Formula  Space group  Functional  Remark  Maximum atomic magnetic moment μ_max [μ_B]  Magnetisation μ_0M [T]  Unsigned degree of spin polarisation at E_F [%]
Co₈Ce₃P₆  #38  DFT-r2SCAN  the magnetic order is undecided  1.77  0.17  32